| formula | case | theory | new-bond In–F Wiberg index |
|---|---|---|---|
| the intermediate in the aqueous cleavage of the In-O bond of In(OH)2(H2O)-OSn(OH)3 (a cluster model of an oxide of In, Ga, Zn or Sn, such as IGZO or ITO) by F⁻ | 3 further explicit waters, etchant at 1 mol/L, a path on which the metal first binds the new group; at this point: with the bond whole and a new group other than water on the metal | ωB97M-V/SMD//B3LYP-D4 | 0.42 |